- palladium at a Σ = 17 (410)[001] symmetrical tilt boundary in an fcc copper bicrystal, substituting for Cu 1.9 Å from the boundary plane, one solute atom per 0.79 nm²: r²SCAN (remark: this method missed its lab check) E_seg relative to a substitutional site in bulk Cu (negative if bound) -0.04 eV